Calculated properties

formula	symmetry	theory	result
LiErGe	P-62m	r²SCAN	field gradient Vzz (Li) 0.04 ×10²¹ V/m²; field gradient's asymmetry (Li) 0.20; quadrupole coupling size (Li) 0.043 MHz; highest NQR line (Li) 0.021 MHz
C<sub>14</sub>H<sub>12</sub>F<sub>2</sub>N<sub>4</sub>O<sub>4</sub>	Cc	r²SCAN+rVV10 shifted to the HSE06 gap	refractive index at long wavelengths 1.72; electronic permittivity 2.94; refractive index at 589 nm 1.76; birefringence at long wavelengths 0.237; birefringence at 589 nm 0.264; Abbe number 24
CaMnPtGe<sub>2</sub>	I-4m2	r²SCAN	resistivity times mean free path along worst axis 43.5 ×10⁻¹⁶ Ω m²
Ca<sub>2</sub>MnInO<sub>5</sub>	P2<sub>1</sub>	HSE06	computed band gap 3.1 eV
Hf<sub>4</sub>MoAu<sub>3</sub>	P4/mmm	r²SCAN	volume 19 Å³ per atom
TlPuO<sub>3</sub>(SeO<sub>3</sub>)	P1	r²SCAN	mean electron mass 21.00 electron masses
C<sub>20</sub>H<sub>34</sub>N<sub>6</sub>NiO<sub>4</sub>	P-1	r²SCAN+rVV10	elastic constant (C11) 17.9 GPa; elastic constant (C12) 8.9 GPa; elastic constant (C13) 17.2 GPa; elastic constant (C22) 25.2 GPa; elastic constant (C23) 10.1 GPa; elastic constant (C33) 50.6 GPa
BaIrAl<sub>9</sub>	P6<sub>3</sub>/mmc	r²SCAN	states at the Fermi level 0.36 per eV per atom